{"formula": "Cd4GeSiO8", "sg": "No. 82", "xc": "PBEsol", "hole mass (harmonic mean over directions) [m_e]": 1.766}
{"formula": "GeSi2O6", "sg": "C2", "xc": "LDA", "remark": "doubtful", "hole mass (harmonic mean over directions) [m_e]": 3.402}
{"formula": "K2CuSb", "sg": "No. 63", "xc": "WC", "hole mass (harmonic mean over directions) [m_e]": 1.296}
{"formula": "ordered Ge1.5Si1.5N4", "sg": "No. 6", "case": "-3% biaxial strain in the (001) plane", "xc": "mBJ", "remark": "doubtful", "hole mass (harmonic mean over directions) [m_e]": 4.553}
{"formula": "Ba2ZrSnO6", "sg": "No. 123", "case": "on the lattice of Pb2ZrSnO6", "xc": "AM05", "hole mass (harmonic mean over directions) [m_e]": 1.329}
{"formula": "NaTaSO2", "sg": "No. 123", "case": "+2% biaxial strain in the (110) plane", "xc": "LDA", "remark": "doubtful", "hole mass (harmonic mean over directions) [m_e]": 0.409}
{"formula": "SnGeSi2S8", "sg": "No. 143", "xc": "r²SCAN", "hole mass (harmonic mean over directions) [m_e]": 1.083}
{"formula": "Sc5InN6", "sg": "No. 10", "case": "+1% uniaxial strain along [010]", "xc": "PBE", "hole mass (harmonic mean over directions) [m_e]": 0.457, "energy relative to the unstrained cell [meV/atom]": 1.256, "uniaxial stress, positive in tension [GPa]": 3.437}
{"formula": "WGePbO6", "sg": "No. 3", "case": "at 2 GPa", "xc": "PBEsol", "hole mass (harmonic mean over directions) [m_e]": 2.250}
{"formula": "zinc-blende AlP", "sg": "F-43m", "case": "+3.6% uniaxial strain along [110], other dimensions held", "xc": "PBE", "hole mass (harmonic mean over directions) [m_e]": 0.336, "energy relative to the unstrained cell [meV/atom]": 12.35, "uniaxial stress, positive in tension [GPa]": 5.132}
{"formula": "ordered LiCl0.25I0.75", "sg": "No. 156", "xc": "PBEsol+D3(BJ)", "hole mass (harmonic mean over directions) [m_e]": 1.075}
{"formula": "Ge2ZrTiO8", "sg": "No. 3", "case": "-1.5% biaxial strain in the (001) plane", "xc": "PBE", "remark": "doubtful", "hole mass (harmonic mean over directions) [m_e]": 3.870}
{"formula": "Sn4S7Se", "sg": "P3m1", "case": "+4.5% uniaxial strain along [0001], other dimensions held", "xc": "PBE+D3(BJ)", "hole mass (harmonic mean over directions) [m_e]": 0.502, "energy relative to the unstrained cell [meV/atom]": 3.346, "uniaxial stress, positive in tension [GPa]": 0.994}
{"formula": "ScPb2TaO6", "sg": "No. 38", "xc": "TPSS", "hole mass (harmonic mean over directions) [m_e]": 0.578}
{"formula": "ilmenite-type ZnGeO3", "case": "at 1.5 GPa", "xc": "PBEsol", "hole mass (harmonic mean over directions) [m_e]": 2.161}
{"formula": "γ-Sn3N4", "case": "at 3 GPa", "xc": "PBE", "remark": "doubtful", "hole mass (harmonic mean over directions) [m_e]": 0.832}